{"compound": "amorphous indium-gallium oxide (1:2 In:Ga)", "system": "Ga atom (bonded to 5 O; 3.85 Å from the defect) at an O vacancy (charge 0; the missing O was bonded to 3 In and 1 Ga; nearest metals In at 1.7 Å, Ga at 2.1 Å, In at 2.3 Å, In at 2.4 Å and Ga at 3.0 Å)", "method": "HSE06 on r2SCAN geometries", "remark": "such values missed their lab check; a learned potential made the glass", "nuclear quadrupole coupling constant C_Q of ⁷¹Ga [MHz]": 17.1}
{"compound": "amorphous Ga2O3 (a-Ga2O3)", "system": "Ga atom (bonded to 4 O at 1.81 to 1.86 Å), defect-free, quenched sample 7", "method": "r2SCAN meta-GGA", "remark": "such values missed their lab check; a learned potential made the glass", "nuclear quadrupole coupling constant C_Q of ⁷¹Ga [MHz]": 16.8, "quadrupolar asymmetry parameter ηQ": 0.65}
{"compound": "amorphous gallium-zinc oxide (5:1 Ga:Zn)", "system": "Ga atom (bonded to 5 O; 3.47 Å from the defect) at interstitial H (charge -1; as a hydroxyl; nearest metals Ga at 2.4 Å, Ga at 2.5 Å, Zn at 2.8 Å, Ga at 2.9 Å and Ga at 3.0 Å)", "method": "r2SCAN meta-GGA", "remark": "such values missed their lab check; a learned potential made the glass; metals trap two of the electrons; includes a lasting rearrangement of the glass", "nuclear quadrupole coupling constant C_Q of ⁷¹Ga [MHz]": 7.1, "quadrupolar asymmetry parameter ηQ": 0.07}
{"compound": "amorphous indium-gallium oxide (1:5 In:Ga)", "system": "Ga atom (bonded to 4 O at 1.81 to 1.88 Å) (the higher in coupling of 2 such), defect-free, quenched sample 6", "method": "HSE06 on r2SCAN geometries", "remark": "such values missed their lab check; a learned potential made the glass", "nuclear quadrupole coupling constant C_Q of ⁷¹Ga [MHz]": 23.2}